Computed values

monoclinic ZrO2 (P21/c), La on Zr's site next to N on O's site, in its lowest form at each charge / DD-r2SCAN (remark: its two charges lie on unlike sites or axes; not checked against measurements) / transition level above valence band (+1/0) 2.49 eV / pressure coefficient of the transition level's height above the valence band (+1/0) -22 meV/GPa / pressure coefficient of the transition level's depth below the conduction band (+1/0) 24 meV/GPa
aqueous [Zr(H2PO4)2(H2O)6]²⁺ ion, square antiprismatic, singlet, ligand bound by 2 phosphoryl O, protonated at phosphoryl O ×4; ligand, in any protonation state: phosphate / B3LYP-D4/C-PCM with no outer waters / shortest bond length from Zr to the ligand's phosphoryl O 2.054 Å / longest bond length from Zr to the ligand's phosphoryl O 2.079 Å / shortest bond length from Zr to water 2.253 Å / longest bond length from Zr to water 2.312 Å
(0001) face of 4H-SiC fully covered with OH, one on each surface Si atom, ordered monolayer of the aminosilane C10H17NSi (O-H* + R-SiMe2(NMe2) → O-SiMe2R* + HNMe2, R = phenyl) / BEEF-vdW on rev-vdW-DF2 geometries (remark: not checked against measurements; on the hexagonally stacked one of this polytype's two terraces; a small difference, which magnifies errors) / reaction energy per added molecule (on going from 2.44 to 3.05 per nm², negative if favourable) 1.0 eV
silicon (Si), Cr in an interstitial position paired with substitutional Au (Cr_i–Au_Si), charge 0, spin 3/2, about C3v symmetry, nucleus: Si with 4 Si at 2.32 to 2.36 Å, 6.0 Å from the atom with the most spin, mean of 3 alike / DD-PBE0 on HSE06 geometries (remark: may be spin-contaminated; sensitive to the k-mesh; the isotropic part lacks core polarization) / isotropic ²⁹Si hyperfine coupling a 2.65 MHz / axial ²⁹Si hyperfine coupling b (A∥ = a + 2b) 0.64 MHz
polar orthorhombic (Pca21) HfO2 with La on 12.5% of the cation sites and compensating vacancies on 3.12% of the O sites, (111)-oriented film at 0% epitaxial strain, biaxial, one Hf28La4O62 special quasirandom structure, uniform switching through the Pbcm phase, oxygen ions passing through the cation planes / PBEsol (remark: not checked against measurements; includes an atom's hop to another site) / switching barrier 181.6 meV per formula unit / energy of the reversed state relative to the start, with the dopants left in place 49.9 meV per formula unit / spontaneous polarization (half the charge switched along c) 74.3 μC/cm²
Ti(CH3)Cl3 + SiHCl3 → Ti(SiCl3)Cl3 + CH4 (silylation, gas phase) / ωB97X-D3(BJ) / Ti-C distance (reacting bond in the first reactant) 2.01 Å / Ti-C Mayer bond order (reacting bond in the first reactant) 1.20 / Hirshfeld charge on the Ti in the first reactant 0.45 e / H-Si distance (reacting bond in the second reactant) 1.47 Å / H-Si Mayer bond order (reacting bond in the second reactant) 0.94
aqueous Al-As scission with HCl as the etching species (Al(OH)2(H2O)-AsH2 cluster for AlAs), direct reaction with 1 M pre-associated etchant without forming an adduct, 3 extra explicit solvent waters / ωB97M-V/C-PCM//B3LYP-D4 (remark: this method missed its lab check; the metal has fewer neighbors than in many solids, so may react far more easily than its film; the metal may hold too few waters; ωB97M-V's barriers on metals are below measured ones) / Gibbs energy barrier at 25 °C (largest rise from the reactants or any minimum reached first, even off the path) 65.7 kJ/mol / log10 of the Eyring rate per bond in s⁻¹ (25 °C, 1 mol/L of preassociated etchant) 1.3
HCOOH* + O* → HCOO* + OH* on Mo(110) (6.2 O/nm² precoverage), in-plane cell area 1.12 nm² / rev-vdW-DF2 (remark: not checked against measurements) / reaction energy (each species adsorbed separately) -0.27 eV
amorphous In-Ga oxide (In:Ga = 1:2), O atom (bonded to 3 Ga; to 1 In and 2 Ga without the defect; 3.50 Å from the defect) at an O vacancy holding two H (charge +2; as one H on metal and a hydroxyl; the missing O was bonded to 2 In and 1 Ga; nearest metals Ga at 1.9 Å, In at 2.3 Å, In at 2.4 Å, In at 3.4 Å and Ga at 3.5 Å) / LAK on r2SCAN geometries (remark: such values missed their lab check; a learned potential made the glass; includes a lasting rearrangement of the glass) / quadrupole coupling C_Q of ¹⁷O 4.43 MHz
ferroelectric lithium niobate, Pd in an interstitial position (Pd_i) / r2SCAN (remark: this charge state isn't settled) / distance from the Pd atom to its nearest neighbour, O (charge +6) 1.94 Å
molybdenum phosphide (MoP) (P-6m2), O in an interstitial position (O_i), H2O/H2 atmosphere at 1 bar per gas, in the absence of compound formation / PBEsol on rescaled r2SCAN geometries (remark: not checked against measurements) / log10 of the solubility in O atoms per host atom (100 °C) -40.0 / log10 of the solubility in O atoms per host atom (400 °C) -23.3 / log10 of the solubility in O atoms per host atom (800 °C) -15.4
Ru(0001) with a terrace I coverage of 1.0 nm⁻², etch step *Ru + *I → RuI(g) (the Ru is an adatom, and takes I from the terrace), surface area of 1.01 nm² per cell / RPBE//r2SCAN+rVV10 (remark: not checked against measurements; its electronic state is in doubt) / reaction energy (to the adsorbed products, before desorption) 0.32 eV
low-density a-InGaZnO4 (ρ = 4.75 g/cm³), O atom (of a hydroxyl; neighbours In at 2.20 Å (which has 4 O), In at 2.25 Å (5 O), In at 2.34 Å (6 O); H at 0.972 Å; 0.97 Å from the defect) at interstitial H (charge +1; as a hydroxyl; nearest metals In at 2.5 Å, In at 2.6 Å, In at 2.7 Å, Zn at 2.9 Å and Ga at 3.2 Å) / LAK with a full core hole on r2SCAN geometries (remark: such values missed their lab check; a learned potential made the glass) / shift of the onset of the O K-edge absorption (relative to the same atom without the defect) 2.30 eV / shift of the centroid of the O K-edge absorption (relative to the same atom without the defect) 0.80 eV
Mo(N(CH3)2)4 adsorbed on Si-terminated tetragonal MoSi2(112) precovered with 1.2 N(CH3)2 per nm², in-plane cell area 1.65 nm² / rev-vdW-DF2 / shortest bond from adsorbate Mo to surface Si 2.60 Å / shortest bond from adsorbate N to surface Si 1.82 Å / longest Mo-N bond length within the adsorbate 2.49 Å / longest C-N bond length within the adsorbate 1.49 Å
clean AlN(10-10), surface Al atom (bonded to 3 N, and to N of the adsorbate; level with the adsorbate-free surface's top heavy atom; one of 3 alike) beside the adsorbed product of the step Ti(NMe2)4 → Ti(NMe2)3* + NMe2*, at a coverage of 1.08/nm² / r2SCAN ΔSCF on r2SCAN+rVV10 geometries (remark: its lab check passed, but had no case like this; the product may have lower forms) / core-level Al 2p3/2 binding-energy shift (relative to the substrate's own line) 0.36 eV / initial-state part of the Al 2p3/2 shift (relative to the substrate's own line) 0.36 eV / final-state (screening) part of the Al 2p3/2 shift (relative to the substrate's own line) 0.00 eV
wurtzite GaN (P63mc), Si on Ga's site next to Zn on Ga's site, charge 0, C1 symmetry, local vibrational mode: the 2nd highest of 8, mainly a stretch of N-Si / RPBE at r2SCAN's lattice (remark: may lie within the host's longitudinal optical band) / harmonic wavenumber 767 cm-1